Computed values

Rb₂Fe(SO₄)₂·6H₂O in P2₁/c was studied in r²SCAN+U, where its principal EFG component Vzz at the S site equals -0.70 ×10²¹ V/m², its S-site field-gradient asymmetry parameter equals 0.48, its magnitude of the S quadrupole coupling constant equals 1.18 MHz and its highest ν_NQR(S) equals 0.611 MHz.

Zr4Zn2C in Fd-3m was studied in r2SCAN meta-GGA, where its principal EFG component Vzz at the Zn site equals 3.61 ×10²¹ V/m², its Zn-site field-gradient asymmetry parameter equals 0.00, its magnitude of the Zn quadrupole coupling constant equals 10.6 MHz, its highest ν_NQR(Zn) equals 3.19 MHz, its principal EFG component Vzz at the C site equals -0.04 ×10²¹ V/m² and its C-site field-gradient asymmetry parameter equals 0.00.

Within r2SCAN meta-GGA, Hf6CN in P-31c is found to have a principal EFG component Vzz at the N site of -0.14 ×10²¹ V/m², a N-site field-gradient asymmetry parameter of 0.00, a magnitude of the N quadrupole coupling constant of 0.067 MHz and a highest ν_NQR(N) of 0.050 MHz.

Within r2SCAN meta-GGA, Be₄KO₇Sb in P6₃mc is found to have a principal EFG component Vzz at the K site of 0.033 ×10²¹ V/m², a K-site field-gradient asymmetry parameter of 0.00, a magnitude of the K quadrupole coupling constant of 0.048 MHz, a highest ν_NQR(K) of 0.024 MHz, a principal EFG component Vzz at the Sb site of -0.28 ×10²¹ V/m² and a Sb-site field-gradient asymmetry parameter of 0.00.